Calculated properties

Within r²SCAN+rVV10, NbRh$_3$ (Pm$\bar{3}$m, cubic) is found to have a stiffness matrix element C33 of 445 GPa, a stiffness matrix element C44 of 201 GPa and a stiffness matrix element C66 of 201 GPa.

Within revPBE, Ba$_3$Sr$_2$Ti$_5$O$_{15}$ (C2/m, monoclinic) (remark: of the electrons alone, at long wavelengths) is found to have an index of refraction of 2.56 and a n$_{max}$ − n$_{min}$ of 0.00310. Experimentally, Ba0.6Sr0.4TiO3 (alloy, Pm-3m) has a refractive index of 2.25 (film, at 800 nm, Mn-doped).

Within rev-vdW-DF2, orthorhombic europium manganite is found to have a μ$_{spin}$(Eu) of 6.27 μB and a μ$_{spin}$(Mn) of 2.67 μB.

zinc-blende GaAs (F-43m) (on the r2SCAN structure) was studied in CAM-B3LYP, where its computed direct gap E$_g$^dir equals 3.49 eV. As measured, GaAs (F-43m) has a band gap of 1.35 eV (direct).